Calculated properties

Formula	Symmetry	System	Method	Remark	Result
HfSnS<sub>2</sub>Se<sub>2</sub>	Cm	-	PBE+D3(BJ)	-	density of electronic states g(E) within roughly 0.2 eV on either side of the Fermi level 0.175 states/eV per atom
delafossite PdCoO2	R-3m	(11-20) surface, 5.7 Å film	DFT-PBEsol	-	density of electronic states g(E) within roughly 0.2 eV on either side of the Fermi level 0.776 states/eV per atom
W<sub>3</sub>Mo<sub>2</sub>	C2/m	(100) face, slab thickness = 19.5 Å	DFT (LDA)	-	density of electronic states g(E) within roughly 0.2 eV on either side of the Fermi level 0.657 states/eV per atom
TiNbO4	Cmmm	(010) surface, 10.0 Å film	DFT (r2SCAN)	-	density of electronic states g(E) within roughly 0.2 eV on either side of the Fermi level 0.595 states/eV per atom
L21 TiCo<sub>2</sub>Sn	-	(110) face, slab thickness = 4.2 Å	DFT-PBEsol	-	density of electronic states g(E) within roughly 0.2 eV on either side of the Fermi level 1.043 states/eV per atom; max. atomic spin moment m<sub>s</sub> 0.000 μ_B
NiSb<sub>2</sub>Te<sub>4</sub>	R-3m	two-dimensional structure, 1-layer-thick film	rev-vdW-DF2	-	density of electronic states g(E) within roughly 0.2 eV on either side of the Fermi level 0.707 states/eV per atom
AgAl	P-6m2	(11-20) surface, 7.4 Å film	PBE+D3(BJ)	doubtful	density of electronic states g(E) within roughly 0.2 eV on either side of the Fermi level 0.308 states/eV per atom
4H-Ag	P63/mmc	(0001) surface, 16.9 Å film	WC	-	density of electronic states g(E) within roughly 0.2 eV on either side of the Fermi level 0.295 states/eV per atom
cobalt (Co)	-	(111) surface slab, thickness ≈ 8 Å, Ru substituted for the outermost Co	DFT-PBE	-	density of electronic states g(E) within roughly 0.2 eV on either side of the Fermi level 1.534 states/eV per atom; spin polarization near the Fermi level -8.66 %; max. atomic spin moment m<sub>s</sub> 1.195 μ_B
1T-platinum diselenide	-	two-dimensional structure, 3-layer stack	r2SCAN+rVV10	doubtful	density of electronic states g(E) within roughly 0.2 eV on either side of the Fermi level 0.127 states/eV per atom
WMo	Cmmm	(010) surface, 4.5 Å film	DFT-PBE	doubtful	density of electronic states g(E) within roughly 0.2 eV on either side of the Fermi level 1.199 states/eV per atom
WMo<sub>2</sub>	-	(001) surface slab, thickness ≈ 13 Å, indexed as {110} in the underlying cubic cell, Ru substituted for the outermost Mo	DFT (r2SCAN)	-	density of electronic states g(E) within roughly 0.2 eV on either side of the Fermi level 1.060 states/eV per atom
HfTe2	P-3m1	sheet, 4 layers	DFT (LDA)	-	density of electronic states g(E) within roughly 0.2 eV on either side of the Fermi level 0.301 states/eV per atom
hexagonal close-packed lutetium	-	(0001) face, slab thickness = 10.9 Å	DFT-PBE	-	density of electronic states g(E) within roughly 0.2 eV on either side of the Fermi level 2.338 states/eV per atom
Ti<sub>3</sub>Nb<sub>2</sub>N<sub>5</sub>	Immm	(001) face, slab thickness = 7.6 Å	DFT-PBEsol	-	density of electronic states g(E) within roughly 0.2 eV on either side of the Fermi level 0.507 states/eV per atom
FeNiB<sub>2</sub>	Pmn2<sub>1</sub>	-	DFT-PBEsol	doubtful	density of electronic states g(E) within roughly 0.2 eV on either side of the Fermi level 0.286 states/eV per atom
Hf2CN	P-3m1	(10-10) surface, 8.2 Å film	DFT (r2SCAN)	-	density of electronic states g(E) within roughly 0.2 eV on either side of the Fermi level 0.531 states/eV per atom
SnPbGe2	Pmn21	-	rev-vdW-DF2	doubtful	density of electronic states g(E) within roughly 0.2 eV on either side of the Fermi level 0.119 states/eV per atom
Hf<sub>2</sub>PtCu	P4/mmm	(110) face, slab thickness = 7.0 Å	DFT (r2SCAN)	-	density of electronic states g(E) within roughly 0.2 eV on either side of the Fermi level 0.890 states/eV per atom
indium (In)	P6<sub>3</sub>/mmc	-	DFT-PBEsol	-	density of electronic states g(E) within roughly 0.2 eV on either side of the Fermi level 0.487 states/eV per atom
C11b tungsten disilicide	-	(110) face, slab thickness = 6.9 Å	DFT-PBE	-	density of electronic states g(E) within roughly 0.2 eV on either side of the Fermi level 0.717 states/eV per atom
FeCo	P-6m2	(11-20) face, slab thickness = 8.5 Å	DFT-PBE	doubtful	density of electronic states g(E) within roughly 0.2 eV on either side of the Fermi level 2.321 states/eV per atom
PtSSe	P21/m	-	PBE+rVV10L	doubtful	density of electronic states g(E) within roughly 0.2 eV on either side of the Fermi level 0.161 states/eV per atom
ZrSeTe	P-3m1	two-dimensional structure, 2-layer stack	PBE+D3(BJ)	-	density of electronic states g(E) within roughly 0.2 eV on either side of the Fermi level 0.246 states/eV per atom